We ran r2SCAN+rVV10 on P42/nmc-phase ZrO2 whose cation sites are 18.8% Fe and whose O sites are 4.69% vacant, the vacancies compensating the dopant (zero pressure, one Zr26Fe6O61 SQS) (remark: the tetragonal cell is distorted, and is tetragonal only on average; an electronic state is unsure) and found that its mean net Bader charge of Fe is 1.85 e, its mean net Bader charge of Zr is 2.68 e and its mean net Bader charge of O is -1.33 e.